Calculated properties

crystal; space group; system; theory; remark; conduction-band effective mass [m_e]
Cs3Al2GaBi3H3; R3; -; DFT-HSE06; -; 0.06
F₈Ge₂Sn; C2/m; 2D slab, 3-layer stack; optB88-vdW; -; 1.06
Ag₂Cl₃Rb; Immm; -; r²SCAN+D3(BJ); -; 0.37
ordered AlSb₀.₃₇₅P₀.₆₂₅; C2; -; DFT (LDA); -; 0.35
Ag₃NbSe₃Te; R3m; -; DFT-PBEsol; -; 1.12
Cs₂F₅MoO; I4mm; -; DFT-PBEsol; -; 4.96
ZnVO3; P-1; -; MS1; doubtful; 3.99
K2AgAuSeS; Cm; -; DFT-r2SCAN; -; 0.27
ordered Mg₀.₅Zn₀.₅Sn₂O₃; Cm; 2D slab, 2-layer stack; HSE06+D3; -; 0.91
ordered Mg₀.₂₅Hg₀.₂₅Zn₀.₅Se₀.₂₅S₀.₇₅; Cm; -; DFT-PBEsol; -; 0.13
Hg2Al7InSb8Te2; Pm; -; N12; -; 0.06
Cd₃SSeTe; Cc; -; r²SCAN+D4; -; 0.11
ordered W₀.₂Mo₀.₈S₂; Cm; 2D slab, 2-layer stack; optB88-vdW; -; 0.44
GaAlBAs3; Cm; -; DFT-r2SCAN; doubtful; 0.27
As₄BeMgPbSn; I4̄; -; mBEEF; -; 0.06
Ca2AgAu3Ge2S4Se4; P2; -; DFT-PBEsol; doubtful: it relaxed to a cell whose proportions differ from the given one's by over 8%; 0.34
B8As3P5; Cm; -; MS1; -; 0.30
InN₃ScY; P4/nmm; -; DFT-PBEsol; -; 0.34
CdPb₃SSe₃; Imm2; 2D slab, 1L nanosheet; optB88-vdW; -; 0.24
C₃Ge₅; I4̄2m; -; TASK; -; 0.15
O₃SbSc; R3m; -; DFT-HSE06; -; 0.58
ordered WS₁.₄Se₀.₆; Cm; 2D slab, 1L nanosheet; rVV10; -; 0.33
ordered Sn₁.₅Si₁.₅N₄; Imm2; -; GLLB-SC; -; 0.26
FrAg2CuTeS; Cm; -; DFT-PBEsol; -; 0.47
Rb₂S₄ScY; P3̄m1; -; DFT-r2SCAN; -; 0.80
S₈Si₃Zr; P3̄m1; -; r²SCAN+D3(BJ); -; 0.37
PtS₆Zr₂; C2/m; -; r²SCAN+D3(BJ); -; 0.99
β-plumbous oxide; -; -; MVS; -; 0.36
Al₈As₁₂GaIn₃; Cm; -; DFT-PBEsol; -; 0.08
C₂FKO₆Pb₂; P6₃/mmc; 2D slab, 2-layer stack; r²SCAN+rVV10; -; 0.93
Ag₂SiTe₃; Cmc2₁; -; DFT-PBEsol; -; 0.07
ordered Cd₀.₂₅Zn₀.₇₅Se₀.₅Te₀.₅; Cm; -; mBEEF; -; 0.13